- InAl2Ir3Ru3Zr3 (Imm2): MACE-MPA-0 (machine-learned potential) shear modulus (VRH average) 82.31 GPa, Young's modulus E in the Hill approximation 218.2 GPa, maximum phonon frequency at Γ (simulation cell) 288.7 cm⁻¹, mixing energy relative to ZrRuIrAl and ZrRuIrIn in the F-43m structure 6.185 meV per atom, ν_VRH 0.325, longitudinal wave speed c_L in a polycrystal 5.307 km/s
- VWSi2 (P4mm): PET-OMAD-S (machine-learned potential) shear modulus (VRH average) 113.5 GPa, Young's modulus E in the Hill approximation 287.5 GPa, elastic stiffness constant C11 289.9 GPa, elastic stiffness constant C12 162.4 GPa, elastic stiffness constant C13 144.6 GPa, elastic stiffness constant C33 365.0 GPa
- Y2TiNbGe2 (P-4m2): PET-OMat-S (machine-learned potential) shear modulus (VRH average) 43.42 GPa, Young's modulus E in the Hill approximation 111.5 GPa, elastic stiffness constant C11 122.6 GPa, elastic stiffness constant C12 88.55 GPa, elastic stiffness constant C13 50.65 GPa, elastic stiffness constant C33 151.9 GPa
- Al2GaAs3 (Immm): PET-OMAD-S (machine-learned potential) shear modulus (VRH average) 26.49 GPa, Young's modulus E in the Hill approximation 71.37 GPa, ν_VRH 0.347, longitudinal wave speed c_L in a polycrystal 4.628 km/s, polycrystalline transverse sound velocity 2.241 km/s, Θ_D (elastic) 284.6 K
- Mg2SrH6 (P-31m): LDA shear modulus (VRH average) 21.52 GPa, Young's modulus E in the Hill approximation 54.84 GPa, elastic stiffness constant C11 79.52 GPa, elastic stiffness constant C12 27.70 GPa, elastic stiffness constant C13 24.61 GPa
- Ni2Gd2Si5Ge (Amm2): PET-OMat-S (machine-learned potential) shear modulus (VRH average) 43.62 GPa, Young's modulus E in the Hill approximation 114.9 GPa, ν_VRH 0.317, longitudinal wave speed c_L in a polycrystal 5.003 km/s, polycrystalline transverse sound velocity 2.590 km/s, Θ_D (elastic) 339.3 K
- Ga2InN2Sb (Cm): MACE-MPA-0 (machine-learned potential) shear modulus (VRH average) 17.94 GPa, Young's modulus E in the Hill approximation 47.21 GPa, ν_VRH 0.316, longitudinal wave speed c_L in a polycrystal 3.465 km/s, polycrystalline transverse sound velocity 1.797 km/s, Θ_D (elastic) 220.1 K
- Cs3TeH (Pm-3m): PBEsol shear modulus (VRH average) 9.64 GPa, Young's modulus E in the Hill approximation 23.16 GPa, elastic stiffness constant C11 30.51 GPa, elastic stiffness constant C12 4.11 GPa, elastic stiffness constant C44 7.80 GPa
- VMo2C2 (R-3m): PET-OMat-S (machine-learned potential) shear modulus (VRH average) 115.0 GPa, Young's modulus E in the Hill approximation 301.0 GPa, elastic stiffness constant C11 455.1 GPa, elastic stiffness constant C12 146.3 GPa, elastic stiffness constant C13 191.0 GPa, elastic stiffness constant C33 387.7 GPa
- Cd5OSe4 (I-4m2): SevenNet-l3i5 (machine-learned potential) shear modulus (VRH average) 14.41 GPa, Young's modulus E in the Hill approximation 39.52 GPa, elastic stiffness constant C11 77.47 GPa, elastic stiffness constant C12 34.90 GPa, elastic stiffness constant C13 44.93 GPa, elastic stiffness constant C33 57.50 GPa
- Nb3AsP2 (Fdd2): PET-MAD-S 1.6 (machine-learned potential) shear modulus (VRH average) 97.01 GPa, Young's modulus E in the Hill approximation 243.6 GPa, ν_VRH 0.256, longitudinal wave speed c_L in a polycrystal 6.513 km/s, polycrystalline transverse sound velocity 3.731 km/s, Θ_D (elastic) 484.7 K
- Cd6TeS5 (P1): PET-OMat-S (machine-learned potential) shear modulus (VRH average) 20.95 GPa, Young's modulus E in the Hill approximation 55.77 GPa, maximum phonon frequency at Γ (simulation cell) 292.1 cm⁻¹, mixing energy relative to CdTe and CdS in the P3121 structure 21.50 meV per atom, ν_VRH 0.331, longitudinal wave speed c_L in a polycrystal 3.911 km/s